First-principles data

Compound	System	Method	Remark	Result
otherwise pristine AlAs(110) surface	reaction Cl* + H* → HCl(g) (recombinative desorption) at two top atoms that face each other across a trough (Al-Cl and As-H), simulation cell of area 1.36 nm²	HSE06-D3(BJ)//r2SCAN+rVV10	its k-points omit Γ, so the gap may be too wide	calculated pre-reaction bandgap of the thin slab with surface states included 2.16 eV; vacuum-referenced highest occupied level of the unreacted slab -6.09 eV; energy of the slab's lowest unoccupied state relative to the vacuum level before reaction -3.93 eV; calculated electronic gap of the thin slab model with its surface states following the reaction and release of any volatile product 2.20 eV; highest occupied orbital energy E$_{HOMO}$ of the reacted slab (vacuum level at zero, any gaseous product desorbed) -6.00 eV; position of the reacted slab's lowest empty electronic state relative to E$_{vac}$ after release of any product gas -3.79 eV
H-passivated diamond(111), one H on each top C atom	etch step (*C)3CH + CH3(g) → (*C)3C• + CH4(g) (CH3• taking H), in-plane cell area of 0.88 nm²	HSE06-D3(BJ)//r2SCAN+rVV10	its k-points omit Γ, so the gap may be too wide	calculated pre-reaction bandgap of the thin slab with surface states 3.75 eV; vacuum-aligned HOMO level of the starting slab -4.41 eV; slab LUMO energy vs. vacuum before the reaction step -0.66 eV; calculated energy gap E$_g$ of the thin slab with its surface states at the transition state 2.55 eV; calculated E$_{LUMO}$ − E$_{HOMO}$ of the reacted thin slab (surface states counted, any gas product removed) 3.02 eV; top of the slab's occupied states relative to vacuum at the end of the step, with any evolved gas removed -4.52 eV
H-Ge(110) surface with each top Ge atom singly terminated	etch step (*Ge)(*GeH)2Ge• + CH2F2(g) → (*Ge)(*GeH)2GeF + CH2F(g) (the dangling bond taking F from CH2F2), in-plane cell area of 1.36 nm²	r2SCAN+rVV10	its k-points omit Γ, so the gap may be too wide	calculated pre-reaction bandgap of the thin slab with surface states 0.81 eV; calculated energy gap E$_g$ of the thin slab with its surface states at the transition state 0.86 eV; calculated E$_{LUMO}$ − E$_{HOMO}$ of the reacted thin slab (surface states counted, any gas product removed) 2.13 eV
unpassivated Si(100) with a p(2×2) buckled-dimer reconstruction	reaction Zr(NEtMe)4 → Zr(NEtMe)3* + NEtMe* (dissociative adsorption), simulation cell of area 1.18 nm²	HSE06-D3(BJ)//r2SCAN+rVV10	crowded by its periodic images; its k-points omit Γ, so the gap may be too wide; the saddle covers only a later part of the step	calculated band gap E$_g$ of the thin slab with surface states at the transition-state geometry 0.94 eV